First-principles data

When rhombohedral perovskite lanthanum aluminium oxide (uniaxial strain ε = -1% along [11-20]) is calculated with DD-PBE0, the calculated band gap is 5.27 eV. Measurements on unstrained LaAlO3 (perovskite, R-3c) find a band gap of 5.6 eV.
We ran r²SCAN on Ru4AlGe3 (Im-3m) and found that its formation energy is -0.38 eV per atom.
When MgCdZn2S4 (R3m) (uniaxial strain ε = -3.6% along [11-20]) is calculated with B1WC, the calculated band gap is 2.53 eV.
When ScAlSi (I4/mmm) is calculated with r²SCAN, the density is 3.216 g/cm³, the mean distance to the nearest neighbour is 2.695 Å, the lattice constant a is 3.896 Å, the lattice constant c is 13.61 Å and the mean distance from the Si site to its 9 nearest neighbours is 2.731 Å.